Calculated properties

compound  space group  system  method  remark  result
titanium aluminum nitride (Ti₂AlN)  P6₃/mmc, hexagonal  nitrogen-site rhodium  optB86b-vdW on r²SCAN geometries  not checked against measurements  solution energy of Rh relative to bulk Rh and N₂ 7.38 eV
titanium disilicide (TiSi₂)  Cmcm, orthorhombic  boron interstitial, most stable site, B next to 3 Si and 2 Ti, B taken from α-rhombohedral B  RPBE on rescaled r²SCAN geometries  not checked against measurements  heat of solution without zero-point correction 2.17 eV
W2C  P-31m  Nb on W's site, rich limits set by the pure elements or spontaneous vacancies, ignoring other compounds  RPBE on r²SCAN geometries  not checked against measurements  Nb impurity formation energy in the W-rich limit, referenced to bulk Nb -1.05 eV; Nb impurity formation energy in the C-rich limit, referenced to bulk Nb -1.10 eV
In atom inserted into amorphous La₂Si₂O₇  -  charge +2, Fermi level at mid-gap, mean over cells' lowest sites  PBEsol on r²SCAN geometries  not checked against measurements; a learned potential made the glass  solution energy with bulk indium as the reference state 1.23 eV; solution energy with a gas-phase In atom as reference -1.49 eV
tungsten disilicide (WSi₂)  I4/mmm, tetragonal  tungsten-site hafnium  optB86b-vdW on r²SCAN geometries  not checked against measurements; may not be converged with the cell's size  heat of solution of hafnium (references: bulk Hf and bulk W) 0.28 eV
zirconium disilicide (ZrSi₂)  Cmcm, orthorhombic  palladium interstitial  r²SCAN  not checked against measurements  E_sol(Pd) vs. bulk Pd -0.23 eV
hafnium (Hf)  P6₃/mmc, hexagonal  substitutional yttrium  r²SCAN  not checked against measurements  E_sol(Y) vs. bulk Y 0.48 eV
Mo atom inserted into amorphous Al₂SiO₅  -  charge +2, Fermi level at mid-gap, mean over cells' lowest sites  PBEsol on r²SCAN geometries  not checked against measurements; a learned potential made the glass  solution energy with bulk molybdenum as the reference state 3.36 eV; solution energy with a gas-phase Mo atom as reference -3.76 eV
titanium monosilicide (TiSi)  Pnma, orthorhombic  silicon-site niobium, rich limits set by the pure elements or spontaneous vacancies, ignoring other compounds  RPBE on r²SCAN geometries  not checked against measurements  Nb impurity formation energy in the Ti-rich limit, referenced to bulk Nb 1.63 eV; Nb impurity formation energy in the Si-rich limit, referenced to bulk Nb 3.11 eV
dimolybdenum carbide (Mo₂C)  Pbcn, orthorhombic  gold interstitial  PBEsol on r²SCAN geometries  not checked against measurements  E_sol(Au) vs. bulk Au 6.89 eV
dinickel silicide (Ni₂Si)  Pnma, orthorhombic  nickel-site calcium, the lowest of the inequivalent sites  RPBE on r²SCAN geometries  not checked against measurements  heat of solution of calcium (references: bulk Ca and bulk Ni) 2.49 eV
Zr  P63/mmc  Ca on Zr's site  RPBE on r²SCAN geometries  not checked against measurements  E_sol(Ca) vs. bulk Ca 1.06 eV
VN  P-6m2  interstitial Pd  optB86b-vdW on r²SCAN geometries  not checked against measurements; it pushes an atom of V off its site  E_sol(Pd) vs. bulk Pd 12.94 eV
IrSi  Pnma  Rh on Si's site, rich limits set by the pure elements or spontaneous vacancies, ignoring other compounds  r²SCAN  not checked against measurements  Rh impurity formation energy in the Ir-rich limit, referenced to bulk Rh 1.72 eV; Rh impurity formation energy in the Si-rich limit, referenced to bulk Rh 3.18 eV
Mn atom inserted into amorphous HfSiO₄  -  charge +2, Fermi level at mid-gap, mean over cells' lowest sites  HSE06 on r²SCAN geometries  not checked against measurements; a learned potential made the glass  solution energy with a gas-phase Mn atom as reference -4.19 eV
single Pt impurity in carbon-doped silicon oxide (SiCOH) with 25% CH₂ bridging  -  charge +1, Fermi level at mid-gap, mean over cells' lowest sites  HSE06 on r²SCAN geometries  not checked against measurements; the glass is a bond-switching model  solution energy with a gas-phase Pt atom as reference -0.84 eV
zirconium carbide (ZrC)  Fm3̄m, cubic  carbon-site cadmium  RPBE on r²SCAN geometries  not checked against measurements  heat of solution of cadmium (references: bulk Cd, diamond-phase carbon) 5.03 eV
molybdenum phosphide (MoP)  P6̄m2, hexagonal  lithium interstitial  r²SCAN  not checked against measurements  E_sol(Li) vs. bulk Li 1.82 eV
extra Ni atom in ordinary-density amorphous SiO₂ built by bond switching  -  charge +2, Fermi level at mid-gap, mean over cells' lowest sites  r²SCAN  not checked against measurements; the glass is a bond-switching model  solution energy with bulk nickel as the reference state 4.11 eV; solution energy with a gas-phase Ni atom as reference -0.48 eV
rhodium silicide (RhSi)  Pnma, orthorhombic  rhodium-site osmium, rich limits set by the pure elements or spontaneous vacancies, ignoring other compounds  PBEsol on r²SCAN geometries  not checked against measurements  Os impurity formation energy in the Rh-rich limit, referenced to bulk Os 1.06 eV; Os impurity formation energy in the Si-rich limit, referenced to bulk Os -0.72 eV
tantalum nitride (TaN)  P6̄m2, hexagonal  one Cl atom captured by the N monovacancy, Cl next to 6 Ta and 8 N, including the vacancy's formation, Cl taken from Cl2 gas, removed N referred to the pure element  r²SCAN  not checked against measurements  heat of solution without zero-point correction 5.70 eV; dissolution energy including zero-point vibrational energy 5.77 eV
Ir atom inserted into amorphous Ta₂O₅  -  charge 0, mean over cells' lowest sites  DD-PBE0 on r²SCAN geometries  not checked against measurements; a learned potential made the glass  solution energy with a gas-phase Ir atom as reference -2.92 eV
trimolybdenum silicide (Mo₃Si)  Pm3̄n, cubic  molybdenum-site antimony  optB86b-vdW on r²SCAN geometries  not checked against measurements  heat of solution of antimony (references: bulk Sb and bulk Mo) 3.51 eV
dimolybdenum nitride (Mo₂N)  I4₁/amd, tetragonal  platinum interstitial  RPBE on r²SCAN geometries  not checked against measurements; the host's order may not be its lowest; the perfect host can distort, which makes this less sure; a lower, disordered structure isn't counted  E_sol(Pt) vs. bulk Pt 3.97 eV